r²SCAN with spin–orbit coupling predicts that BaPd(PO4)2 (C2/m, #12) (remark: The undoped crystal's own electrons and holes change the coefficient by 10 μV/K or more up to 10¹⁸ per cm³ at 900 K, and the second set's often at heavier doping and lower temperature too. Those values hang on the gap, and on giving electrons and holes the same relaxation time. r2SCAN usually makes a gap too narrow. HSE06 gives these bands a gap of 2.62 eV) has an intrinsic electrical conductivity in the most conductive direction divided by the relaxation time at 600 K of 0.00012 ×10¹⁸ per Ω m s, an intrinsic electrical conductivity in the most conductive direction divided by the relaxation time at 900 K of 0.012 ×10¹⁸ per Ω m s, a second-largest principal value of intrinsic σ/τ at 600 K of 3e-05 ×10¹⁸ per Ω m s, a second-largest principal value of intrinsic σ/τ at 900 K of 0.0029 ×10¹⁸ per Ω m s, an intrinsic conductivity per relaxation time σ/τ at 600 K along the least conductive axis of 5.6e-06 ×10¹⁸ per Ω m s and an intrinsic conductivity per relaxation time σ/τ at 900 K along the least conductive axis of 0.00044 ×10¹⁸ per Ω m s.